Calculated properties

Within ωB97M-V//ωB97X-D3(BJ), the gas-phase O-loss channel [TeO₃]⁺ → [TeO₂]⁺ + O (remark: not checked against measurements; unsure, as CCSD(T) disagrees; spin-contaminated) is found to have a dissociation energy at 0 K of 1.02 eV.

Within ωB97M-V//ωB97X-D3(BJ), the gas-phase dissociation HfCl2(NMe2)⁻ → HfCl2⁻ + NMe2 (remark: not checked against measurements) is found to have a dissociation energy at 0 K of 3.53 eV.

Within ωB97M-V//ωB97X-D3(BJ), the gas-phase dissociation BF3(NH3)⁺ (in loosely held pieces) → BF2(NH3)⁺ + F (remark: not checked against measurements; a structure keeps a stray imaginary mode) is found to have a dissociation energy at 0 K of 2.02 eV.

Within ωB97M-V//ωB97X-D3(BJ), the gas-phase dissociation ReO2⁻ → ReO⁻ + O (remark: not checked against measurements) is found to have a dissociation energy at 0 K of 7.54 eV.

the gas-phase dissociation SnMe3(OSiMe3)⁻ → SnMe2(OSiMe3) + CH3⁻ was studied in ωB97M-V//ωB97X-D3(BJ) (remark: not checked against measurements; the ion is at best metastable), where its dissociation energy at 0 K equals 2.71 eV.

Zn(NiPr₂)⁻ formation by gas-phase elimination of atomic Cl from ZnCl(NiPr₂)⁻ was studied in ωB97M-V//ωB97X-D3(BJ) (remark: not checked against measurements), where its dissociation energy at 0 K equals 3.77 eV.

Within ωB97M-V//ωB97X-D3(BJ), the gas-phase dissociation InPhCl2⁻ → InPhCl + Cl⁻ (remark: not checked against measurements) is found to have a dissociation energy at 0 K of 2.14 eV.

the gas-phase dissociation AsH(iPr)⁺ (rearranged) → As(iPr) + H⁺ was studied in ωB97M-V//ωB97X-D3(BJ) (remark: not checked against measurements), where its dissociation energy at 0 K equals 8.66 eV.

Within ωB97M-V//ωB97X-D3(BJ), the gas-phase dissociation AlH(nBu)⁺ → AlH⁺ + nBu (remark: not checked against measurements) is found to have a dissociation energy at 0 K of 4.05 eV.

SeCl₂⁻ formation by gas-phase elimination of atomic O from SeOCl₂⁻ was studied in ωB97M-V//ωB97X-D3(BJ) (remark: not checked against measurements), where its dissociation energy at 0 K equals 3.99 eV.

Within ωB97M-V//ωB97X-D3(BJ), CrO⁻ → O⁻ + Cr (gas phase) (remark: not checked against measurements; unsure, as CCSD(T) disagrees; a ground state's spin is unsure) is found to have a dissociation energy at 0 K of 3.91 eV.

Within ωB97M-V//ωB97X-D3(BJ), the gas-phase formation of H⁻ and CHF₂CF₂CHF from the loosely held adduct CHF₂CF₂CH₂F⁻ (parent molecule: 1,1,2,2,3-pentafluoropropane) (remark: not checked against measurements; the ion is at best metastable) is found to have a dissociation energy at 0 K of 3.49 eV.

formation of the Cd(OH)⁻ product ion from gas-phase Cd(OH)₂⁻ by OH loss was studied in ωB97M-V//ωB97X-D3(BJ) (remark: not checked against measurements), where its dissociation energy at 0 K equals 2.45 eV.

Within ωB97M-V//ωB97X-D3(BJ), the gas-phase dissociation AsH2(OSiMe3)⁺ → AsH(OSiMe3)⁺ + H (remark: not checked against measurements) is found to have a dissociation energy at 0 K of 1.71 eV.

Within ωB97M-V//ωB97X-D3(BJ), the gas-phase dissociation Mo(NtBu)2Br⁺ → Mo(NtBu)Br + NtBu⁺ (rearranged) (remark: not checked against measurements) is found to have a dissociation energy at 0 K of 2.98 eV.

Within ωB97M-V//ωB97X-D3(BJ), the gas-phase dissociation InMe3(PH3)⁺ → InMe3 + PH3⁺ (remark: not checked against measurements) is found to have a dissociation energy at 0 K of 2.50 eV.

the gas-phase dissociation Si(nPr)Cl⁺ → Si(nPr)⁺ + Cl was studied in ωB97M-V//ωB97X-D3(BJ) (remark: not checked against measurements), where its dissociation energy at 0 K equals 2.89 eV.

the reaction CHFBr₂⁺(g, rearranged) → CHBr₂⁺(g) + F(g) was studied in ωB97M-V//ωB97X-D3(BJ) (remark: not checked against measurements), where its dissociation energy at 0 K equals 2.38 eV.

Within ωB97M-V//ωB97X-D3(BJ), the gas-phase dissociation ZnCl(OiPr)⁻ → Zn(OiPr) + Cl⁻ (remark: not checked against measurements) is found to have a dissociation energy at 0 K of 1.69 eV.

Within ωB97M-V//ωB97X-D3(BJ), the gas-phase dissociation TeH(SMe)⁻ → Te(SMe)⁻ + H (remark: not checked against measurements) is found to have a dissociation energy at 0 K of 1.43 eV.

Within ωB97M-V//ωB97X-D3(BJ), the gas-phase dissociation SnMe2Br2⁻ → SnMeBr2 + CH3⁻ (remark: not checked against measurements) is found to have a dissociation energy at 0 K of 4.14 eV.

Within ωB97M-V//ωB97X-D3(BJ), the gas-phase dissociation Mo(O)HCl⁺ (rearranged) → MoOCl⁺ + H (remark: not checked against measurements) is found to have a dissociation energy at 0 K of 2.72 eV.

the gas-phase I-loss channel [SiF₃I]⁺ → [SiF₃]⁺ + I was studied in ωB97M-V//ωB97X-D3(BJ) (remark: not checked against measurements), where its dissociation energy at 0 K equals 2.12 eV.

Within ωB97M-V//ωB97X-D3(BJ), the SeI + I⁺ dissociation channel of isolated SeI₂⁺ (remark: not checked against measurements) is found to have a dissociation energy at 0 K of 3.16 eV.